Crystal  Case  Theory  Remark  Result
amorphous HfO$_{2}$ film surface with an areal OH density of 6.7/nm²  bis(cyclopentadienyl)cobalt adsorbed, in-plane cell area 1.19 nm², pressure of the gas 10 Pa  transition-state theory on rev-vdW-DF2//r2SCAN+rVV10  not checked against measurements; one patch of a glass that a learned potential made  common logarithm of the fraction of sites occupied by the intact molecule at equilibrium at 250 °C, disregarding reactions -5.2
amorphous Si$_{3}$N$_{4}$ with 4.3 NH$_{2}$ and 4.3 NH per 100 Å² of surface  reaction [C6H5O]* + MoCl5 → Cl* + [C6H5O]MoCl4 at a full inhibitor layer of phenol (bound by phenol → C6H5O* + H*; 1.7 per nm²), in-plane cell area 1.16 nm²  HSE06-D3(BJ)//r2SCAN+rVV10  not checked against measurements; its edge-sharing tetrahedra may be unusually reactive; its electronic state is in doubt; one patch of a glass that a learned potential made; the slab has a lower form  reaction energy to the adsorbed products, relative to the separated reactants -1.01 eV
W(110), with half a layer of O in threefold hollows (2×1)  reaction [C6H6N]* + HfCl4 → Cl* + [C6H6N]HfCl3* at a full inhibitor layer of aniline (bound by aniline → C6H6N* + ½ H2; 3.5 per nm²), less one molecule per cell,, 1.70 nm² cell  r2SCAN+rVV10  not checked against measurements; from a constrained structure, not a true saddle  saddle-point energy relative to the isolated reactants -0.70 eV; transition-state energy relative to the adsorbed state 0.21 eV
bare TiSi$_{2}$(001) (C54 phase) vs OH-terminated amorphous SiO$_{2}$ (4.1 groups/nm²)  initial uptake of dimethylbis(methylcyclopentadienyl)hafnium with no inhibitor, at 10 Pa precursor  transition-state theory on rev-vdW-DF2//r2SCAN+rVV10 (no better than guessing on published processes)  this method missed its lab check on sticking probabilities; first steps on ideal surfaces, not a film's selectivity; one patch of a glass that a learned potential made; the slab has a lower form; this approach missed its lab check on selectivity; uptake on TiSi2(001) may be too high  log₁₀(r(TiSi$_{2}$(001))/r(SiO$_{2}$)), T = 150 °C 1.4; log₁₀(r(TiSi$_{2}$(001))/r(SiO$_{2}$)), T = 250 °C 2.3; log₁₀(r(TiSi$_{2}$(001))/r(SiO$_{2}$)), T = 350 °C 2.6
amorphous TiO2 with 4.1 OH per nm², carrying the product of O-H* + RuCpEt(CO)2 → O-Ru(C5H5)(CO)2* + C2H6  reaction Ru(C5H5)(CO)2* + H2 → RuH(C5H5)(CO)2* + H* (with that H on an atom that held the fragment), 1.46 nm² cell, gas at 10 Pa  transition-state theory on optB88-vdW//r2SCAN+rVV10  not checked against measurements; a by-product's leaving isn't counted; a product has no bond to the surface, and might desorb; one patch of a glass that a learned potential made; other bonds change too; the product can fall back, so it assumes a further step that takes 1 s  base-10 logarithm of the per-site net rate in s⁻¹ at 150 °C, assuming no competing reactions -11.2; base-10 logarithm of the per-site net rate in s⁻¹ at 250 °C, assuming no competing reactions -8.4; base-10 logarithm of the per-site net rate in s⁻¹ at 350 °C, assuming no competing reactions -7.6; base-10 logarithm of the per-site net rate in s⁻¹ at 450 °C, assuming no competing reactions -7.9
Cu(111) (clean surface)  HfCl4 adsorbed on a full inhibitor layer of FC6H4NH2 (bound by FC6H4NH2 → C6H5NF* + ½ H2; 5.4 per nm²), less one molecule per cell,, in-plane cell area 1.48 nm²  r2SCAN+rVV10  -  closest Hf···F contact, Hf of the molecule to F of an inhibitor 2.58 Å; elevation of the precursor's Hf above the highest non-hydrogen atom of the undisturbed layer 2.1 Å; q$_{Bader}$ of the adsorbed molecule 0.02 e
methylated amorphous SiO2 (a model of SiOCH), with 2.8 Si-CH3 and 1.4 OH per nm², carrying the product of O-H* + MoCp2H2 → O-MoH2(C5H5)* + CpH  reaction MoH2(C5H5)* + H2 → MoH3* + CpH, in-plane cell area 1.45 nm²  HSE06-D3(BJ)//r2SCAN+rVV10  not checked against measurements; one patch of a glass that a learned potential made; the slab may have a lower form  ΔE$_{r}$ for non-interacting reactants going to non-interacting products 2.86 eV
wurtzite CoO(0001) with 5.7 bridging OH per nm² (a model of cobalt's native oxide), carrying the product of MoO2Cl2 → MoO2Cl* + Cl*  H2 adsorbed, in-plane cell area 1.40 nm²  transition-state theory on rev-vdW-DF2//r2SCAN+rVV10  not checked against measurements; this method nearly closes the oxide's gap  log10 of the rate constant for non-dissociative desorption in s⁻¹ at 350 °C 13.0; log10 of the rate constant for non-dissociative desorption in s⁻¹ at 450 °C 13.0
clean TiN(100) surface  reaction C7H5O2* → C7H5O* + O* at a full inhibitor layer of benzoic acid (bound by PhCOOH → C7H5O2* + ½ H2; 5.6 per nm²), in-plane cell area 1.78 nm²  RPBE//r2SCAN+rVV10  r2SCAN+rVV10 missed its lab check on layers' densities and losses  energy barrier 2.92 eV
hydroxylated monoclinic ZrO2(-111), with 4.5 bridging OH per nm², carrying the product of Mo(C6H6)2 → Mo(C6H6)* + C6H6  reaction Mo(C6H6)* + H2 → Mo(H2)* + C6H6 (with the co-reactant's H-H bond parted), in-plane cell area 1.33 nm²  HSE06-D3(BJ)//r2SCAN+rVV10  not checked against measurements; the precursor's own reaction is doubtful  ΔE$_{r}$ for non-interacting reactants going to non-interacting products 2.27 eV; E(separated products) − E(separated reactants), with the surface annealed 1.82 eV
O-precovered Mo(110) (θ = 0.5 ML, threefold hollows, 2×1 structure)  reaction [C4H9S]* + MoCl5 → Cl* + [C4H9S]MoCl4 at a full inhibitor layer of butanethiol (bound by BuSH → C4H9S* + ½ H2; 5.0 per nm²), in-plane cell area 1.82 nm²  r2SCAN+rVV10  not checked against measurements  reaction energy to the adsorbed products, relative to the separated reactants -1.82 eV
amorphous MoO$_{3}$, OH coverage 4.1 nm⁻² (native MoOx model)  reaction O-H* + Ru(EtCp)2 → O-Ru(EtCp)* + EtCpH (Ru(EtCp)2 = bis(ethylcyclopentadienyl)ruthenium) at a full inhibitor layer of bis(dimethylamino)dimethylsilane (bound by SiMe2(NMe2)2 + H* → SiC4H12N* + C2H7N; 2.0 per nm²), less one molecule per cell,, in-plane cell area 1.46 nm², pressure of the gas 10 Pa  transition-state theory on rev-vdW-DF2//r2SCAN+rVV10  not checked against measurements; from a constrained structure, not a true saddle; one patch of a glass that a learned potential made; the adsorbed precursor is ionized, so this holds only at about one per cell; with estimated vibrations  log10 of the forward rate constant from the adsorbed state (s⁻¹) at 250 °C -4.2
amorphous InGaZnO$_{4}$ film surface with an areal OH density of 6.9/nm²  reaction O-H* + HfCp(NMe2)3 → O-Hf(NMe2)3* + CpH (HfCp(NMe2)3 = (cyclopentadienyl)tris(dimethylamido)hafnium), in-plane cell area 1.16 nm²  optB88-vdW//r2SCAN+rVV10  not checked against measurements; one patch of a glass that a learned potential made; the slab has a lower form  reaction energy to the adsorbed products, relative to the separated reactants -2.50 eV; ΔE$_{r}$ for non-interacting reactants going to non-interacting products -2.09 eV; E(separated products) − E(separated reactants), with the surface annealed -2.37 eV; E$_{des}$ of the gaseous product 0.40 eV
amorphous Ta2O5 with 4.7 OH per nm², carrying the product of O-H* + Ru(acac)2(CO)2 → O-Ru(acac)(CO)2* + Hacac  reaction Ru(acac)(CO)2* + H2 → RuH(CO)2* + Hacac, in-plane cell area 1.27 nm², pressure of the gas 10 Pa  transition-state theory on rev-vdW-DF2//r2SCAN+rVV10  not checked against measurements; a lower path may exist; one patch of a glass that a learned potential made; the precursor's own reaction is doubtful; the reference surface relaxed to a lower form; the slab has a lower form  base-10 logarithm of the per-site net rate in s⁻¹ at 150 °C, assuming no competing reactions -16.7; base-10 logarithm of the per-site net rate in s⁻¹ at 250 °C, assuming no competing reactions -12.9; base-10 logarithm of the per-site net rate in s⁻¹ at 350 °C, assuming no competing reactions -10.3; base-10 logarithm of the per-site net rate in s⁻¹ at 450 °C, assuming no competing reactions -8.4
Ru(0001)-(2×2)-O (0.25 ML, hcp sites)  MoCl5 adsorbed on a full inhibitor layer of aniline (bound by aniline → C6H6N* + ½ H2; 4.0 per nm²), less one molecule per cell,, in-plane cell area 1.76 nm²  r2SCAN+rVV10  -  shortest distance from the molecule's Cl to the surface's Ru 2.40 Å; shortest distance from the molecule's Mo to the surface's O 2.10 Å; elevation of the precursor's Mo above the highest non-hydrogen atom of the undisturbed layer -2.5 Å; q$_{Bader}$ of the adsorbed molecule -1.00 e
H/Si$_{0.5}$Ge$_{0.5}$(100)-(2×1) (two H per dimer, one on each atom)  reaction Ge-H* + Hf(NEtMe)4 → Ge-Hf(NEtMe)3* + HNEtMe (Hf(NEtMe)4 = tetrakis(ethylmethylamido)hafnium), in-plane cell area 1.22 nm², pressure of the gas 10 Pa  transition-state theory on r2SCAN+rVV10  this method missed its lab check on sticking probabilities; crowded by its periodic images; one random arrangement of the alloy  base-10 logarithm of the per-site net rate in s⁻¹ at 150 °C, assuming no competing reactions 2.7; base-10 logarithm of the per-site net rate in s⁻¹ at 250 °C, assuming no competing reactions 1.7; base-10 logarithm of the per-site net rate in s⁻¹ at 350 °C, assuming no competing reactions 1.0; base-10 logarithm of the per-site net rate in s⁻¹ at 450 °C, assuming no competing reactions 0.6
amorphous Al$_{2}$O$_{3}$ with no terminating surface groups  (1-ethyl-1,4-cyclohexadiene)(ethylbenzene)ruthenium adsorbed, in-plane cell area 1.11 nm²  transition-state theory on r2SCAN+rVV10  crowded by its periodic images; includes a rearrangement of the surface; one patch of a glass that a learned potential made  Arrhenius activation energy of molecular desorption at 250 °C 1.63 eV; log10 of the pre-exponential factor for molecular desorption in s⁻¹ at 250 °C 18.9; log10 of the rate constant for non-dissociative desorption in s⁻¹ at 150 °C -0.6; log10 of the rate constant for non-dissociative desorption in s⁻¹ at 250 °C 3.2; log10 of the rate constant for non-dissociative desorption in s⁻¹ at 350 °C 5.7; log10 of the rate constant for non-dissociative desorption in s⁻¹ at 450 °C 7.5
amorphous RuO$_{2}$ film on Ru(0001) bearing 3.8 OH/nm² (model of the native oxide on Ru)  tetrakis(dimethylamido)hafnium adsorbed on a full inhibitor layer of bis(dimethylamino)dimethylsilane (bound by SiMe2(NMe2)2 + H* → SiC4H12N* + C2H7N; 1.9 per nm²), in-plane cell area 1.57 nm², pressure of the gas 10 Pa  transition-state theory on rev-vdW-DF2//r2SCAN+rVV10  not checked against measurements; a surface atom is drawn up, over an unknown barrier; its electronic state is in doubt; one patch of a glass that a learned potential made; with estimated vibrations  common logarithm of the fraction of sites occupied by the intact molecule at equilibrium at 250 °C, disregarding reactions -12.5
(0001) facet of hexagonal La$_{2}$O$_{3}$ bearing 10.0 hydroxyl (OH) groups per square nanometer  reaction Ru(tmm)(CO)3 → RuC7H6O3* (in which the surface's O-H bond parts; Ru(tmm)(CO)3 = tricarbonyl(trimethylenemethane)ruthenium) at a full inhibitor layer of aniline (bound by aniline + OH* → C6H6N* + H2O; 3.3 per nm²), less one molecule per cell,, in-plane cell area 1.20 nm², pressure of the gas 10 Pa  transition-state theory on rev-vdW-DF2//r2SCAN+rVV10  not checked against measurements; other bonds change too; the product can fall back, so it assumes a further step that takes 1 s; the slab has a lower form; the surface has many forms, and lower ones may exist; with estimated vibrations  base-10 logarithm of the per-site net rate in s⁻¹ at 150 °C, assuming no competing reactions -9.8; base-10 logarithm of the per-site net rate in s⁻¹ at 250 °C, assuming no competing reactions -10.8; base-10 logarithm of the per-site net rate in s⁻¹ at 350 °C, assuming no competing reactions -11.5